r2SCAN gives O bound to the N vacancy in TiAlN2 in I4_1/amd (O coordination: 3 Al + 3 Ti) an O vibrational energy ħω (lowest of three modes, frozen host lattice) of 40 meV, an O LVM energy (middle of 3 modes, fixed host) of 55 meV and a highest O vibrational frequency ħω in the rigid-lattice approximation of 59 meV.
RPBE-D3//r2SCAN+rVV10 predicts that ZnEt2 adsorbed on fluorinated bixbyite In2O3(111), with 3.4 bridging F per nm² (coverage 0.56 per nm², reacted: split into ZnC2H5 (on F and O) and C2H5 (on O), 1 Zn-C bond opened) (remark: not checked against measurements; electrons probably enter the slab's conduction band, so it's sensitive to the cell and method; other products may be lower) has a reaction energy for chemisorption from the gas, with reaction at the surface (negative = exothermic) of -1.45 eV.
rev-vdW-DF2 on r2SCAN+rVV10 geometries gives one Ag atom on free-standing graphene with a single C vacancy whose 3 rim atoms are replaced by N (remark: not checked against measurements) a ΔE‡ for passage through the sheet, relative to the landing site of 4.27 eV.
a collision-limit estimate on ωB97M-V//PBE0-D3(BJ) with Lindemann falloff predicts that the gas-phase reaction CH3CH(CH3)NC(CH3)NC(CH3)CH3 → CH3C(CH3)NC(CH3)N + CH3CHCH3 (remark: not checked against measurements) has a log10 of an upper bound on the rate constant in s⁻¹ at 300 °C, in 100 Pa of N2 of -8.3.
RPBE at r2SCAN's lattice gives C on O's site next to Mg on Zr's site in monoclinic ZrO2 in P21/c (charge +4, at a 3-fold site of O, C1 symmetry, local vibrational mode: the highest of 3) (remark: its lab check passed, but had no case like this) an ω_harm of 1574 cm-1.
PBE0-D3(BJ)//ωB97X-D3(BJ) predicts that the gas-phase ion-pair formation e⁻ + GeMeBr → GeBr⁺ + CH3⁻ + e⁻ (remark: not checked against measurements) has a thermochemical threshold at 0 K of 10.04 eV.
RPBE//r2SCAN+rVV10 predicts that the removal of one surface atom as AlO(g) on initially bare NiAl(110), after adsorbing 4.3 O per nm² (0.92 nm² cell) (remark: not checked against measurements; an upper bound) has a removal energy of the most easily removed site found, with surface species providing any ligands of 5.97 eV.
harmonic transition-state theory on RPBE//rev-vdW-DF2 gives the transfer of (CH3)3CN from adsorbed Mo((CH3)3CN) onto the Si-terminated Mo5Si3(110) surface leaving Mo as an adatom (remark: the saddle has no imaginary mode on a rigid slab) a log10 of the rate constant of the forward reaction in s⁻¹ at 200 °C of -4.1, a log10 of the rate constant of the forward reaction in s⁻¹ at 300 °C of -1.2, a log10 of the rate constant of the forward reaction in s⁻¹ at 400 °C of 0.9 and a log10 of the backward rate constant in site⁻¹ s⁻¹ at 300 °C and unit coverages of 2.9.
HSE06 ΔSCF on r2SCAN geometries gives a Rh(i) center in β-silicon nitride (charge -1, atom: N with 3 Si at 1.71 to 1.76 Å, 2.9 Å from the defect) (remark: such values missed their lab check) a N 1s binding energy shift with respect to the corresponding site in the pristine bulk of -0.90 eV and a N 1s core-level binding energy shift relative to the average over N sites in the perfect crystal of -0.80 eV.
RPBE//rev-vdW-DF2 gives the reaction RhCp(CO)2* → Rh(cyclo[CCHCHCHCH])(CO)2* + H* on Rh(111) precovered with 10.2 O per nm² (periodic surface cell of 1.57 square nanometres) (remark: the reactant is unbound in this method, so this means little) an intrinsic activation energy of the surface step, from the adsorbed reactant of 2.01 eV.
transition-state theory on rev-vdW-DF2//r2SCAN+rVV10 gives HfCl4 adsorbed on a full inhibitor layer of bis(dimethylamino)dimethylsilane (bound by SiMe2(NMe2)2 + H* → SiC4H12N* + C2H7N; 1.4 per nm²) on Cu2O(100) with 5.6 bridging OH/nm² (model of native copper oxide) (in-plane cell area 1.43 nm², pressure of the gas 10 Pa) (remark: not checked against measurements; with estimated vibrations) a base-10 logarithm of the equilibrium fractional coverage of the intact adsorbate at 250 °C, without reactions of -1.7.
r2SCAN predicts that the H(i)-Si(Ge) complex in rutile germanium dioxide in P4_2/mnm (charge state +1) (remark: such values missed their lab check) has an O 1s EB(defective) − EB(pristine) in the initial-state picture for an atom 1.1 Å from the defect centre of 1.91 eV, an initial-state EB(defective) − EB(pristine) for O 1s, averaged over 2 atoms 1.7 Å from the defect center of 0.31 eV, an initial-state EB(defective) − EB(pristine) for O 1s, averaged over 2 atoms 2.3 Å from the defect center of 0.33 eV, an O 1s EB(defective) − EB(pristine) in the initial-state picture for an atom 2.5 Å from the defect centre of 0.48 eV, an O 1s EB(defective) − EB(pristine) in the initial-state picture for an atom 2.7 Å from the defect centre of 0.47 eV and an initial-state EB(defective) − EB(pristine) for Ge 2p, averaged over 2 atoms 2.9 Å from the defect center of 0.57 eV.
B3LYP-D4/C-PCM predicts that F⁻-mediated splitting of GeH2(OH)-SnH3 (GeSn model cluster) at its Ge–Sn bond under aqueous conditions (microsolvated by 3 additional H2O, c(etchant) = 1 mol/L, direct path without an adduct) (remark: this method missed its lab check) has an increase in Gibbs energy at 25 °C across the pair of points setting the barrier in ωB97M-V of 138.1 kJ mol⁻¹.
r2SCAN gives a Zn atom (bonded to 4 O at 1.86 to 2.15 Å) in amorphous In-Ga-Zn oxide (In:Ga:Zn = 1:3:6) (defect-free, quenched sample 1) (remark: such values missed their lab check; a learned potential made the glass) a QCC C_Q for Zn-67 of -27.6 MHz and an electric field gradient asymmetry parameter of 0.85.
PBE0-D3(BJ) on r2SCAN+rVV10 geometries gives the reaction Hf-O + HCl → Hf-Cl + H-O of one molecule with one Hf-O bond in non-crystalline HfSiO4 (attack on Hf bonded to 6 O, cleaving one 1.95 Å bond to O that bridges 2 Hf at 107°, site chosen for low product energy) (remark: a learned potential made the glass; the molecule splits at another bond first; the attacked bond doesn't fully break) a calculated cell bandgap at the Γ point after the reaction of 6.48 eV.
r2SCAN ΔSCF on r2SCAN+rVV10 geometries predicts that a Zr atom (bonded to 4 N, and to 3 Ru of the surface) of intact adsorbed Zr(NMe2)4 on Ru(0001) slab with H adatoms in threefold fcc sites at full monolayer coverage (θ = 0.99 nm⁻²) (remark: not checked against measurements; partly dissociated, with a bond stretched by over 18%; a bond of the surface opens; less sure for a transition metal in a compound) has a core-level Zr 3d5/2 binding-energy shift (relative to Zr bonded to 4 N in gaseous Zr(NMe2)4, after adding the adsorbate-free surface's work function) of 0.10 eV, an initial-state part of the Zr 3d5/2 shift (relative to Zr bonded to 4 N in gaseous Zr(NMe2)4, after adding the adsorbate-free surface's work function) of 2.22 eV and a final-state (screening) part of the Zr 3d5/2 shift (relative to Zr bonded to 4 N in gaseous Zr(NMe2)4, after adding the adsorbate-free surface's work function) of -2.12 eV.
r2SCAN-D4//ωB97X-D3(BJ) predicts that the gas-phase dissociation C2F5CH2OH → CF3CF2CH2O + H (parent molecule: 2,2,3,3,3-pentafluoro-1-propanol) (remark: not checked against measurements) has a bond strength (BDE, 0 K) of 4.27 eV.
r2SCAN-D4//ωB97X-D3(BJ) predicts that the gas-phase dissociative ionization e⁻ + MoCl5(AsH3) → MoCl5 + AsH3⁺ + 2 e⁻ (remark: not checked against measurements) has a thermochemical threshold at 0 K of 10.06 eV.
transition-state theory on rev-vdW-DF2//r2SCAN+rVV10 (no better than guessing on published processes) predicts that the initial uptake of bis(ethylbenzene)molybdenum after the inhibitor butanethiol (100 Pa; a layer with a one-molecule gap in each cell wherever it stays) on bare TiN(100) against amorphous SiO2 terminated by 4.1 OH per nm² (10 Pa precursor partial pressure) (remark: this method missed its lab check on sticking probabilities; first steps on ideal surfaces, not a film's selectivity; one patch of a glass that a learned potential made; the limits are for a further step that takes 1 s or no time; the slab has a lower form; this approach missed its lab check on selectivity; uptake on SiO2 is rough; uptake on TiN(100) is rough) has a lower limit of log10 of the uptake rate on TiN(100) over that on SiO2 at 150 °C of -34.3, a lower limit of log10 of the uptake rate on TiN(100) over that on SiO2 at 250 °C of -27.8, a lower limit of log10 of the uptake rate on TiN(100) over that on SiO2 at 350 °C of -23.3, an upper estimate of the log10 relative uptake rate, TiN (100) versus SiO2, at 150 °C of -32.0, an upper estimate of the log10 relative uptake rate, TiN (100) versus SiO2, at 250 °C of -23.2 and an upper estimate of the log10 relative uptake rate, TiN (100) versus SiO2, at 350 °C of -17.3.
r2SCAN-D4//ωB97X-D3(BJ) predicts that the gas-phase dissociative electron attachment e⁻ + (SiMe2OMe)2O → CH3OSi(CH3)2OSi(CH3)2OCH2 + H⁻ (parent molecule: 1,3-dimethoxytetramethyldisiloxane) (remark: not checked against measurements) has a thermochemical threshold at 0 K of 3.17 eV.
r2SCAN+rVV10 predicts that HCl adsorbed on bare Ir(111) (coverage 0.98 per nm², intact) (remark: at best metastable, as a reacted form is lower in r2SCAN+rVV10) has a net QTAIM charge of the adsorbate of 0.09 e and an adsorption-induced work function change of -0.53 eV.
r2SCAN-D4//ωB97X-D3(BJ) predicts that the gas-phase reaction e + SiHFClI → SiHClI + F⁺ + 2e (remark: not checked against measurements) has a thermochemical threshold at 0 K of 23.83 eV.
HSE06 gives near-interface Si_C in SiO2/4H-SiC (polar faces) (4H-SiC(0001)/SiO2, Si face, interface 1, 3.8 Å inside the SiC, site coordination 4 Si) (remark: one site in one model; this method missed its lab check) an E(+1/0) − EV in terms of the 4H-SiC valence band edge of 0.25 eV, an E_CBM − ε(+1/0) in 4H-SiC of 2.89 eV, an Et − Ev (+1/0), a-SiO2 of 2.37 eV and a (+1/0) charge transition level below the CBM of amorphous SiO2 of 5.10 eV.
RPBE//rev-vdW-DF2 predicts that the reaction 23/2 NiAl(s) + Ni(Me-amd)2(g) → 5/2 Ni5Al3(s) + 4 AlN(s) + 7/2 C(s) + 9/2 CH4(g) (Me-amd: N,N'-dimethylacetamidinate) (remark: this method missed its lab check, putting depositions too far uphill) has a ΔEel for the reaction of -10.34 eV, a Gibbs free energy of reaction at 200 °C and 1 bar partial pressure of each gas of -11.93 eV, a Gibbs free energy of reaction at 300 °C and 1 bar partial pressure of each gas of -12.19 eV and a Gibbs free energy of reaction at 400 °C and 1 bar partial pressure of each gas of -12.44 eV.